Calculated properties

CrB-type YSi, (001)-oriented surface, 5.7 Å film / DFT-r2SCAN / workfunction: 3.11 eV
ScCl in R-3m, sheet, 3 layers / rVV10 / workfunction: 4.71 eV
MgAgCu in P4/nmm, (100) surface, 7.6 Å film / DFT-HSE06 / workfunction: 3.81 eV
Pd8GaTe2 in P-1, (100) surface, 8.1 Å film / DFT-PBEsol (remark: doubtful: the cells may differ in a second way, such as a distortion that only some of them made, so their differences needn't come from the stated change) / workfunction: 4.78 eV
Ba6CaMg in I4/mmm, (100) surface, 9.5 Å film / HSE12s / workfunction: 2.41 eV
Ti-Al-Pb compound Ti₅AlPb₂ in I4/mcm, (101)-oriented surface, 11.6 Å film / HISS / workfunction: 3.86 eV
Ta-Rh compound TaRh₂ in Pnma, (001)-oriented surface, 16.5 Å film / DFT-PBEsol / workfunction: 4.18 eV
titanium indium carbide (Ti₄In₂C) in I4₁/amd, (001)-oriented surface, 12.7 Å film / DFT-r2SCAN / workfunction: 4.07 eV